Relaxed structures from a DFT study of N on O's site next to Ta on Hf's site in HfZrO4 (Pc)

They can include metastable forms and reference structures, such as a clean host or a free molecule. Learned potentials proposed many of the starting structures, and made any amorphous part.

A periodic cell (Hf23NO95TaZr24), relaxed in HSE06:
144
Lattice="-5.2703 -10.0914 5.0721 -5.2277 5.0457 -10.1443 5.2845 -5.0457 -10.1443" pbc="T T T"
Zr -0.091 -1.187 -17.759
O -1.361 0.126 -16.468
O -1.371 -4.839 -16.449
O -0.643 -2.303 -15.93
Ta 0.253 -3.919 -15.251
Hf -2.409 -6.227 -15.215
Hf -2.417 -1.19 -15.199
O -1.091 -4.844 -13.996
O -3.784 -0.183 -13.958
O -3.766 -5.21 -13.945
O -1.15 0.163 -13.949
O 0.726 -2.887 -13.482
O -4.513 -7.906 -13.412
O -1.894 -7.193 -13.395
O -4.52 -2.863 -13.411
O -1.894 -2.174 -13.4
Zr -2.747 -8.898 -12.674
Zr -5.377 -6.23 -12.671
Zr -0.109 -6.228 -12.67
Zr -2.752 -3.851 -12.665
Zr 2.514 -3.854 -12.673
Zr -0.11 -1.198 -12.679
Zr -2.749 1.18 -12.677
O -4.009 -10.278 -11.4
O -1.38 -9.895 -11.399
O -4.012 -5.23 -11.399
O 1.251 -5.226 -11.396
O -1.38 -4.864 -11.422
O 3.873 -4.858 -11.4
O -4.007 -0.187 -11.413
O -1.376 0.179 -11.41
O -3.32 -7.902 -10.864
O -5.957 -7.256 -10.882
O -0.688 -7.229 -10.863
O -3.322 -2.857 -10.87
O 1.922 -2.839 -10.894
O -5.951 -2.192 -10.87
O -0.692 -2.2 -10.881
O -3.318 2.187 -10.879
Hf -2.42 -11.25 -10.131
Hf -5.052 -8.919 -10.135
Hf 0.204 -8.916 -10.141
Hf -2.425 -6.218 -10.142
Hf 2.833 -6.222 -10.138
Hf -5.057 -3.868 -10.131
Hf 0.205 -3.871 -10.136
Hf -2.422 -1.173 -10.147
Hf -5.054 1.173 -10.146
O -3.801 -10.268 -8.87
O -1.175 -9.906 -8.871
O -3.803 -5.225 -8.874
O 1.46 -5.221 -8.873
O -6.432 -4.873 -8.874
O -1.174 -4.868 -8.884
O 4.088 -4.868 -8.87
O -3.804 -0.183 -8.893
O -6.434 0.19 -8.868
O -1.179 0.173 -8.879
O -4.521 2.197 -8.369
O -1.915 -12.254 -8.324
O -4.535 -7.914 -8.338
O 0.727 -7.91 -8.336
O -7.159 -7.233 -8.344
O -1.907 -7.221 -8.336
O 3.356 -7.218 -8.326
O -4.534 -2.867 -8.336
O 0.732 -2.868 -8.342
O -7.181 -2.177 -8.336
O -1.9 -2.18 -8.345
Zr -0.134 -11.274 -7.6
Zr -2.764 -8.903 -7.595
Zr 2.492 -8.905 -7.605
Zr -5.396 -6.231 -7.596
Zr -0.137 -6.227 -7.601
Zr -8.019 -3.859 -7.597
Zr -2.771 -3.856 -7.601
Zr 2.498 -3.869 -7.592
Zr -5.37 -1.16 -7.581
Zr -0.134 -1.183 -7.603
Zr -2.792 1.151 -7.578
O -4.024 -10.276 -6.331
O 1.236 -10.276 -6.329
O -1.393 -9.904 -6.326
O -9.287 -5.232 -6.327
O -4.026 -5.233 -6.331
O 1.23 -5.229 -6.331
O -6.658 -4.875 -6.327
O -1.397 -4.863 -6.334
N -4.069 -0.119 -6.285
O -1.37 0.197 -6.334
O -0.71 -12.281 -5.794
O -3.337 -7.901 -5.792
O 1.922 -7.897 -5.797
O -5.965 -7.24 -5.785
O -0.707 -7.237 -5.795
O -8.598 -2.854 -5.791
O -3.336 -2.861 -5.792
O 1.924 -2.862 -5.794
O -5.987 -2.211 -5.795
O -0.712 -2.188 -5.804
O -3.369 2.206 -5.742
Hf 0.187 -13.962 -5.071
Hf -2.438 -11.265 -5.068
Hf -5.071 -8.92 -5.064
Hf 0.19 -8.915 -5.067
Hf -7.702 -6.233 -5.053
Hf -2.443 -6.218 -5.068
Hf -5.071 -3.873 -5.07
Hf 0.181 -3.866 -5.073
Hf -2.459 -1.152 -5.088
O -3.814 -10.269 -3.803
O -1.181 -9.917 -3.801
O -9.078 -5.217 -3.799
O -3.821 -5.226 -3.803
O -6.452 -4.855 -3.799
O -1.191 -4.866 -3.805
O -3.824 -0.157 -3.787
O -1.198 0.187 -3.805
O -1.919 -12.277 -3.27
O -4.552 -7.918 -3.259
O -1.922 -7.225 -3.267
O -4.552 -2.865 -3.266
O 0.704 -2.871 -3.269
O -1.934 -2.168 -3.256
O -7.187 -7.209 -3.237
Zr -2.779 -8.907 -2.525
Zr -5.417 -6.232 -2.527
Zr -0.156 -6.228 -2.529
Zr -2.78 -3.86 -2.53
Zr -0.158 -1.184 -2.533
O -4.029 -10.281 -1.257
O -1.408 -9.912 -1.255
O -4.039 -5.228 -1.257
O -1.409 -4.861 -1.257
O -3.352 -7.9 -0.723
O -5.984 -7.23 -0.707
O -3.349 -2.853 -0.719
O -0.722 -2.189 -0.722
Hf -2.456 -11.267 0.005
Hf -5.08 -8.917 0.004
Hf -2.453 -6.222 0.013
O -3.834 -10.271 1.269
O -3.836 -5.222 1.27
O -4.573 -7.917 1.813

A periodic cell (Hf23NO95TaZr24, charge -1, net moment 1 μB), relaxed in HSE06:
144
Lattice="-5.2703 -10.0914 5.0721 -5.2277 5.0457 -10.1443 5.2845 -5.0457 -10.1443" pbc="T T T"
Zr -0.092 -1.216 -17.723
O -1.39 -4.886 -16.475
O -1.369 0.164 -16.462
O -0.669 -2.237 -15.949
Hf -2.407 -6.22 -15.213
Ta 0.291 -3.9 -15.195
Hf -2.4 -1.2 -15.211
O -3.789 -0.182 -13.962
O -3.794 -5.226 -13.947
O -1.164 -4.837 -13.949
O -1.153 0.171 -13.948
O 0.739 -2.89 -13.457
O -4.52 -7.906 -13.409
O -1.898 -7.205 -13.395
O -4.517 -2.868 -13.413
O -1.895 -2.165 -13.391
Zr -2.752 -8.901 -12.675
Zr -5.376 -6.224 -12.672
Zr -0.127 -6.221 -12.675
Zr -2.748 -3.867 -12.679
Zr 2.502 -3.873 -12.679
Zr -0.119 -1.187 -12.678
Zr -2.752 1.177 -12.688
O -4.015 -10.236 -11.407
O -1.38 -9.894 -11.401
O -4.01 -5.224 -11.399
O 1.244 -5.227 -11.376
O -1.381 -4.86 -11.401
O 3.871 -4.86 -11.399
O -4.003 -0.189 -11.425
O -1.375 0.18 -11.414
O -3.321 -7.888 -10.858
O -5.955 -7.24 -10.876
O -3.316 -2.858 -10.862
O 1.927 -2.847 -10.883
O -5.946 -2.191 -10.876
O -0.685 -2.196 -10.88
O -3.316 2.185 -10.892
O -0.69 -7.229 -10.848
Hf -5.054 1.169 -10.159
Hf -2.425 -11.25 -10.143
Hf -5.057 -8.909 -10.139
Hf 0.207 -8.915 -10.138
Hf -2.423 -6.215 -10.135
Hf 2.834 -6.223 -10.132
Hf -5.051 -3.858 -10.125
Hf 0.204 -3.872 -10.131
Hf -2.422 -1.174 -10.149
O -3.808 -10.272 -8.873
O -1.177 -9.899 -8.867
O -3.803 -5.223 -8.87
O 1.459 -5.223 -8.865
O -6.431 -4.875 -8.875
O -1.172 -4.866 -8.872
O 4.088 -4.875 -8.863
O -3.81 -0.183 -8.914
O -6.431 0.19 -8.877
O -1.175 0.166 -8.886
O -4.522 2.199 -8.4
O -1.919 -12.263 -8.339
O -4.536 -7.914 -8.332
O 0.722 -7.914 -8.332
O -7.159 -7.232 -8.347
O -1.913 -7.218 -8.325
O 3.348 -7.227 -8.332
O -4.534 -2.867 -8.324
O 0.731 -2.866 -8.337
O -7.182 -2.192 -8.35
O -1.902 -2.179 -8.344
Zr -0.143 -11.279 -7.603
Zr -2.767 -8.906 -7.598
Zr 2.502 -8.919 -7.596
Zr -5.398 -6.228 -7.596
Zr -0.134 -6.231 -7.599
Zr -8.02 -3.855 -7.594
Zr -2.774 -3.85 -7.592
Zr 2.5 -3.871 -7.593
Zr -0.135 -1.18 -7.6
Zr -5.357 -1.137 -7.558
Zr -2.804 1.148 -7.579
O -4.027 -10.275 -6.331
O 1.22 -10.277 -6.329
O -1.402 -9.91 -6.325
O -9.294 -5.235 -6.327
O -4.026 -5.237 -6.328
O 1.23 -5.229 -6.332
O -6.661 -4.88 -6.328
O -1.396 -4.864 -6.331
N -4.023 -0.132 -6.303
O -1.349 0.214 -6.336
O -0.712 -12.285 -5.793
O -3.334 -7.905 -5.789
O 1.916 -7.906 -5.791
O -5.961 -7.242 -5.792
O -0.707 -7.238 -5.794
O -8.601 -2.855 -5.792
O -3.329 -2.872 -5.775
O 1.921 -2.856 -5.793
O -5.984 -2.219 -5.781
O -0.718 -2.184 -5.808
O -3.37 2.282 -5.842
Hf 0.186 -13.971 -5.064
Hf -2.441 -11.272 -5.067
Hf -5.072 -8.919 -5.063
Hf 0.185 -8.92 -5.069
Hf -7.703 -6.236 -5.051
Hf -2.444 -6.218 -5.07
Hf -5.071 -3.872 -5.061
Hf 0.18 -3.864 -5.076
Hf -2.473 -1.132 -5.096
O -3.814 -10.271 -3.804
O -1.19 -9.914 -3.801
O -9.069 -5.213 -3.801
O -3.819 -5.237 -3.8
O -6.451 -4.857 -3.801
O -1.191 -4.867 -3.809
O -1.211 0.188 -3.81
O -3.843 -0.238 -3.729
O -1.92 -12.273 -3.267
O -4.548 -7.921 -3.259
O -7.168 -7.209 -3.254
O -1.918 -7.227 -3.27
O 0.704 -2.868 -3.274
O -1.928 -2.177 -3.255
O -4.567 -2.891 -3.243
Zr -2.777 -8.908 -2.528
Zr -5.417 -6.232 -2.528
Zr -0.152 -6.228 -2.539
Zr -2.785 -3.856 -2.53
Zr -0.167 -1.186 -2.536
O -4.021 -10.282 -1.259
O -1.405 -9.905 -1.256
O -4.037 -5.229 -1.253
O -1.406 -4.865 -1.265
O -3.349 -7.901 -0.725
O -5.969 -7.218 -0.702
O -3.346 -2.857 -0.713
O -0.726 -2.192 -0.733
Hf -2.456 -11.261 0.004
Hf -5.08 -8.914 0
Hf -2.448 -6.223 0.014
O -3.838 -10.268 1.268
O -3.835 -5.228 1.273
O -4.579 -7.92 1.815

A periodic cell (Hf23NO95TaZr24, charge -2), relaxed in HSE06:
144
Lattice="-5.2703 -10.0914 5.0721 -5.2277 5.0457 -10.1443 5.2845 -5.0457 -10.1443" pbc="T T T"
Zr -0.028 -1.302 -17.632
O -1.543 -5.029 -16.612
O -1.371 0.125 -16.447
O -0.637 -2.274 -15.826
Hf -2.426 -6.215 -15.223
Hf -2.399 -1.221 -15.194
Ta 0.574 -3.836 -15.091
O -1.13 -4.824 -14.034
O -3.8 -0.188 -13.972
O -3.789 -5.222 -13.946
O -1.171 0.189 -13.939
O -4.512 -7.899 -13.418
O -1.902 -7.202 -13.393
O -4.517 -2.873 -13.413
O 0.655 -2.902 -13.257
O -1.932 -2.131 -13.344
Zr 2.469 -3.873 -12.763
Zr -2.76 -8.898 -12.663
Zr -5.367 -6.226 -12.674
Zr -0.153 -6.217 -12.684
Zr -2.728 -3.869 -12.702
Zr -2.755 1.176 -12.701
Zr -0.14 -1.157 -12.638
O -4.035 -10.161 -11.4
O -1.39 -9.913 -11.395
O -4.006 -5.219 -11.401
O 1.257 -5.243 -11.37
O -1.372 -4.852 -11.427
O 3.895 -4.872 -11.406
O -4.002 -0.205 -11.434
O -1.387 0.191 -11.404
O -5.956 -7.243 -10.881
O -3.31 -2.87 -10.856
O -5.948 -2.2 -10.898
O -3.312 2.183 -10.914
O -3.324 -7.863 -10.847
O -0.7 -7.231 -10.837
O 1.936 -2.844 -10.846
O -0.687 -2.173 -10.82
Hf -5.06 1.152 -10.191
Hf -2.411 -11.274 -10.114
Hf -5.067 -8.901 -10.126
Hf 0.205 -8.909 -10.142
Hf -2.421 -6.199 -10.133
Hf 2.859 -6.21 -10.126
Hf -5.05 -3.852 -10.126
Hf 0.239 -3.864 -10.145
Hf -2.427 -1.185 -10.149
O -3.822 -10.289 -8.868
O -1.183 -9.87 -8.866
O -3.803 -5.215 -8.866
O 1.472 -5.227 -8.862
O -6.424 -4.882 -8.878
O -1.166 -4.854 -8.887
O -3.814 -0.194 -8.906
O -6.425 0.179 -8.92
O -1.176 0.165 -8.893
O 4.114 -4.898 -8.844
O -4.523 2.182 -8.477
O -7.159 -2.214 -8.383
O -1.909 -12.205 -8.304
O -4.537 -7.914 -8.323
O 0.705 -7.905 -8.339
O -7.154 -7.229 -8.348
O -1.927 -7.2 -8.313
O 3.376 -7.231 -8.288
O -4.541 -2.857 -8.321
O 0.737 -2.878 -8.317
O -1.911 -2.166 -8.324
Zr -0.149 -11.279 -7.592
Zr -2.768 -8.907 -7.598
Zr 2.48 -8.92 -7.61
Zr -5.395 -6.221 -7.595
Zr -0.137 -6.217 -7.612
Zr -8.02 -3.852 -7.597
Zr 2.523 -3.895 -7.586
Zr -2.781 -3.834 -7.587
Zr -0.131 -1.186 -7.61
Zr -2.798 1.15 -7.632
Zr -5.384 -1.125 -7.539
O -1.342 0.233 -6.361
O -4.036 -10.259 -6.318
O 1.154 -10.259 -6.316
O -1.427 -9.906 -6.316
O -9.281 -5.247 -6.322
O -4.024 -5.227 -6.325
O 1.226 -5.231 -6.336
O -6.657 -4.875 -6.33
O -1.397 -4.853 -6.342
N -4.006 -0.078 -6.27
O -3.499 2.491 -6.108
O -0.7 -12.286 -5.77
O -3.335 -7.895 -5.787
O 1.917 -7.914 -5.787
O -5.954 -7.236 -5.801
O -0.707 -7.228 -5.802
O -8.601 -2.859 -5.812
O -3.33 -2.858 -5.766
O 1.936 -2.87 -5.782
O -5.97 -2.221 -5.775
O -0.71 -2.174 -5.81
Hf 0.176 -13.993 -5.057
Hf -2.438 -11.291 -5.061
Hf -5.072 -8.907 -5.056
Hf 0.166 -8.912 -5.067
Hf -7.705 -6.234 -5.062
Hf -2.442 -6.21 -5.079
Hf 0.182 -3.863 -5.087
Hf -2.454 -1.104 -5.088
Hf -5.066 -3.867 -5.048
O -3.812 -10.271 -3.798
O -1.185 -9.918 -3.791
O -9.048 -5.224 -3.786
O -3.816 -5.25 -3.798
O -6.449 -4.865 -3.8
O -1.192 -4.871 -3.825
O -1.178 0.151 -3.819
O -3.9 -0.355 -3.703
O -4.545 -7.922 -3.25
O -7.144 -7.235 -3.299
O -1.915 -7.238 -3.288
O 0.706 -2.875 -3.282
O -1.924 -2.191 -3.263
O -1.915 -12.279 -3.249
O -4.586 -2.929 -3.205
Zr -0.155 -6.233 -2.558
Zr -2.772 -8.912 -2.529
Zr -5.421 -6.229 -2.531
Zr -2.791 -3.847 -2.528
Zr -0.163 -1.191 -2.528
O -4.015 -10.294 -1.258
O -1.404 -9.906 -1.253
O -4.047 -5.24 -1.251
O -1.413 -4.884 -1.291
O -0.735 -2.217 -0.755
O -3.356 -7.904 -0.733
O -6.001 -7.242 -0.698
O -3.33 -2.87 -0.686
Hf -2.453 -11.264 0.003
Hf -5.076 -8.928 -0.004
Hf -2.447 -6.224 0.006
O -3.826 -10.269 1.269
O -3.842 -5.241 1.27
O -4.579 -7.923 1.808

A periodic cell (Hf23NO95TaZr24), relaxed in DD-r2SCAN (20.5% exact exchange):
144
Lattice="-5.2573 -10.0683 5.0593 -5.2122 5.0342 -10.1186 5.2723 -5.0342 -10.1186" pbc="T T T"
Zr -0.087 -1.183 -17.715
O -1.359 -4.824 -16.406
O -1.347 0.131 -16.425
O -0.638 -2.293 -15.879
Hf -2.402 -6.211 -15.176
Ta 0.254 -3.913 -15.211
Hf -2.408 -1.186 -15.162
O -1.096 -4.826 -13.961
O -3.763 -5.206 -13.912
O -3.78 -0.191 -13.925
O -1.153 0.17 -13.916
O -4.507 -7.898 -13.367
O -1.895 -7.166 -13.35
O -4.514 -2.868 -13.366
O 0.719 -2.89 -13.436
O -1.894 -2.159 -13.357
Zr -2.737 -8.879 -12.642
Zr -5.36 -6.213 -12.64
Zr -0.107 -6.213 -12.636
Zr -2.741 -3.845 -12.634
Zr 2.51 -3.846 -12.641
Zr -0.107 -1.193 -12.647
Zr -2.739 1.175 -12.646
O -3.989 -10.258 -11.371
O -1.366 -9.869 -11.37
O -3.991 -5.222 -11.37
O 1.258 -5.217 -11.366
O -1.367 -4.848 -11.391
O 3.872 -4.843 -11.37
O -3.986 -0.19 -11.384
O -1.362 0.182 -11.38
O 1.921 -2.837 -10.852
O -3.306 -7.888 -10.822
O -5.936 -7.234 -10.841
O -0.682 -7.209 -10.821
O -3.307 -2.855 -10.83
O -5.93 -2.182 -10.828
O -0.685 -2.191 -10.84
O -3.304 2.178 -10.84
Hf -2.413 -11.222 -10.106
Hf -5.038 -8.901 -10.11
Hf 0.204 -8.897 -10.115
Hf -2.419 -6.202 -10.116
Hf 2.826 -6.205 -10.112
Hf -5.042 -3.861 -10.106
Hf 0.205 -3.865 -10.11
Hf -2.415 -1.168 -10.121
Hf -5.039 1.168 -10.121
O -3.798 -10.251 -8.851
O -1.179 -9.875 -8.851
O -3.801 -5.221 -8.854
O 1.448 -5.217 -8.853
O -6.422 -4.853 -8.854
O -1.179 -4.848 -8.863
O 4.07 -4.848 -8.85
O -3.801 -0.189 -8.874
O -1.183 0.181 -8.859
O -6.423 0.198 -8.848
O -1.917 -12.214 -8.292
O -4.531 -7.906 -8.306
O 0.717 -7.903 -8.303
O -7.146 -7.205 -8.312
O -1.91 -7.192 -8.304
O 3.34 -7.19 -8.294
O -4.528 -2.871 -8.304
O 0.723 -2.873 -8.309
O -7.169 -2.159 -8.303
O -1.902 -2.164 -8.313
O -4.515 2.183 -8.34
Zr -0.132 -11.246 -7.581
Zr -2.755 -8.884 -7.576
Zr 2.487 -8.886 -7.585
Zr -5.38 -6.214 -7.577
Zr -0.135 -6.211 -7.582
Zr -7.996 -3.852 -7.578
Zr 2.494 -3.862 -7.573
Zr -2.761 -3.849 -7.582
Zr -5.355 -1.157 -7.563
Zr -0.132 -1.178 -7.583
Zr -2.782 1.148 -7.561
O -4.005 -10.255 -6.314
O 1.241 -10.256 -6.312
O -1.381 -9.878 -6.309
O -9.253 -5.223 -6.31
O -4.006 -5.224 -6.314
O 1.237 -5.221 -6.314
O -6.632 -4.86 -6.311
O -1.384 -4.848 -6.317
N -4.053 -0.12 -6.269
O -1.359 0.201 -6.317
O -0.704 -12.249 -5.766
O -3.324 -7.886 -5.764
O 1.92 -7.883 -5.768
O -5.945 -7.218 -5.757
O -0.701 -7.216 -5.767
O -8.572 -2.852 -5.763
O -3.323 -2.858 -5.763
O 1.924 -2.86 -5.766
O -5.968 -2.203 -5.767
O -0.706 -2.179 -5.775
O -3.358 2.199 -5.714
Hf 0.186 -13.932 -5.058
Hf -2.432 -11.237 -5.055
Hf -5.058 -8.901 -5.052
Hf 0.189 -8.897 -5.054
Hf -2.437 -6.202 -5.055
Hf -5.058 -3.866 -5.058
Hf 0.181 -3.86 -5.06
Hf -2.452 -1.148 -5.074
Hf -7.682 -6.215 -5.041
O -3.812 -10.253 -3.796
O -1.187 -9.886 -3.794
O -9.061 -5.211 -3.792
O -3.819 -5.222 -3.796
O -6.442 -4.836 -3.793
O -1.195 -4.846 -3.798
O -3.821 -0.163 -3.779
O -1.202 0.194 -3.798
O -1.922 -12.237 -3.251
O -4.548 -7.91 -3.239
O -7.176 -7.181 -3.218
O -1.924 -7.197 -3.248
O -4.548 -2.87 -3.246
O 0.694 -2.875 -3.249
O -1.936 -2.151 -3.236
Zr -2.77 -8.888 -2.519
Zr -5.401 -6.216 -2.521
Zr -0.154 -6.212 -2.524
Zr -2.771 -3.853 -2.524
Zr -0.156 -1.18 -2.527
O -4.01 -10.261 -1.254
O -1.396 -9.885 -1.251
O -4.02 -5.219 -1.253
O -1.397 -4.846 -1.254
O -3.339 -7.885 -0.707
O -5.965 -7.209 -0.692
O -3.337 -2.85 -0.705
O -0.717 -2.179 -0.708
Hf -2.45 -11.238 0.005
Hf -5.068 -8.898 0.004
Hf -2.448 -6.205 0.013
O -3.832 -10.255 1.263
O -3.834 -5.217 1.264
O -4.57 -7.91 1.82

A periodic cell (Hf23NO95TaZr24, charge -1, net moment 1 μB), relaxed in DD-r2SCAN (20.5% exact exchange):
144
Lattice="-5.2573 -10.0683 5.0593 -5.2122 5.0342 -10.1186 5.2723 -5.0342 -10.1186" pbc="T T T"
Zr -0.087 -1.209 -17.68
O -1.378 -4.873 -16.432
O -1.354 0.172 -16.422
O -0.664 -2.222 -15.902
Hf -2.398 -6.204 -15.174
Ta 0.288 -3.892 -15.158
Hf -2.391 -1.193 -15.176
O -3.788 -5.221 -13.915
O -1.164 -4.825 -13.914
O -3.784 -0.189 -13.93
O -1.156 0.178 -13.916
O -4.514 -7.898 -13.365
O -4.51 -2.873 -13.368
O 0.734 -2.892 -13.413
O -1.893 -2.152 -13.351
O -1.899 -7.179 -13.35
Zr -2.741 1.173 -12.657
Zr -2.741 -8.882 -12.643
Zr -5.358 -6.208 -12.641
Zr -0.122 -6.207 -12.641
Zr -2.736 -3.859 -12.648
Zr 2.501 -3.865 -12.644
Zr -0.115 -1.183 -12.648
O -3.994 -10.215 -11.378
O -1.366 -9.867 -11.372
O -3.988 -5.216 -11.37
O -1.367 -4.844 -11.371
O 3.871 -4.846 -11.37
O -3.982 -0.192 -11.397
O -1.361 0.184 -11.386
O 1.251 -5.217 -11.347
O -3.302 2.177 -10.854
O -3.307 -7.874 -10.817
O -5.933 -7.217 -10.835
O -0.683 -7.209 -10.806
O -3.302 -2.855 -10.822
O 1.927 -2.844 -10.842
O -5.924 -2.181 -10.836
O -0.678 -2.187 -10.841
Hf -2.418 -11.221 -10.119
Hf -5.042 -8.89 -10.114
Hf 0.208 -8.897 -10.113
Hf -2.416 -6.198 -10.109
Hf 2.828 -6.207 -10.107
Hf -5.036 -3.851 -10.101
Hf 0.204 -3.865 -10.105
Hf -2.415 -1.169 -10.125
Hf -5.039 1.165 -10.134
O -3.804 -10.255 -8.854
O -3.799 -5.219 -8.851
O -6.42 -4.854 -8.856
O -1.176 -4.847 -8.852
O -3.806 -0.189 -8.896
O -6.42 0.199 -8.859
O -1.178 0.173 -8.866
O -1.179 -9.868 -8.847
O 1.448 -5.218 -8.846
O 4.071 -4.856 -8.845
O -4.516 2.186 -8.373
O -1.921 -12.225 -8.308
O -4.53 -7.906 -8.301
O 0.714 -7.906 -8.3
O -7.146 -7.204 -8.317
O -1.914 -7.189 -8.293
O 3.333 -7.198 -8.302
O -4.528 -2.872 -8.294
O 0.722 -2.87 -8.306
O -7.169 -2.174 -8.318
O -1.903 -2.163 -8.313
Zr -0.14 -11.251 -7.584
Zr -2.757 -8.887 -7.579
Zr 2.497 -8.899 -7.577
Zr -5.382 -6.212 -7.578
Zr -0.131 -6.215 -7.581
Zr 2.496 -3.862 -7.575
Zr -7.996 -3.847 -7.575
Zr -2.763 -3.843 -7.574
Zr -0.133 -1.174 -7.582
Zr -2.794 1.144 -7.562
Zr -5.342 -1.135 -7.543
O -4.007 -10.256 -6.315
O 1.225 -10.257 -6.313
O -1.389 -9.883 -6.31
O -9.259 -5.226 -6.311
O -4.006 -5.229 -6.313
O 1.237 -5.221 -6.316
O -6.634 -4.865 -6.312
O -1.382 -4.849 -6.315
N -4.008 -0.136 -6.289
O -1.337 0.217 -6.32
O -0.707 -12.253 -5.766
O -3.32 -7.891 -5.761
O 1.915 -7.892 -5.764
O -5.941 -7.221 -5.765
O -0.701 -7.217 -5.766
O -8.574 -2.852 -5.765
O 1.921 -2.853 -5.766
O -5.965 -2.212 -5.755
O -0.711 -2.175 -5.781
O -3.357 2.276 -5.819
O -3.315 -2.872 -5.746
Hf 0.186 -13.94 -5.052
Hf -2.435 -11.243 -5.055
Hf -5.059 -8.901 -5.051
Hf 0.185 -8.901 -5.057
Hf -2.437 -6.201 -5.058
Hf 0.181 -3.857 -5.064
Hf -2.466 -1.129 -5.083
Hf -7.683 -6.22 -5.039
Hf -5.057 -3.866 -5.049
O -3.812 -10.254 -3.797
O -1.194 -9.883 -3.795
O -9.052 -5.208 -3.795
O -3.816 -5.232 -3.794
O -6.441 -4.839 -3.795
O -1.195 -4.848 -3.803
O -1.212 0.195 -3.804
O -3.833 -0.239 -3.723
O -1.92 -7.199 -3.252
O 0.696 -2.873 -3.256
O -1.922 -12.233 -3.248
O -4.543 -7.913 -3.24
O -7.156 -7.183 -3.237
O -4.561 -2.893 -3.226
O -1.929 -2.161 -3.236
Zr -2.768 -8.888 -2.523
Zr -5.401 -6.217 -2.523
Zr -0.149 -6.212 -2.534
Zr -2.775 -3.849 -2.526
Zr -0.163 -1.181 -2.531
O -4.002 -10.261 -1.256
O -1.393 -9.878 -1.253
O -4.017 -5.221 -1.25
O -1.394 -4.85 -1.262
O -3.336 -7.886 -0.711
O -5.949 -7.196 -0.687
O -3.334 -2.854 -0.7
O -0.72 -2.183 -0.72
Hf -2.449 -11.232 0.003
Hf -5.067 -8.895 0
Hf -2.442 -6.206 0.013
O -3.834 -10.252 1.261
O -3.833 -5.223 1.266
O -4.574 -7.913 1.821
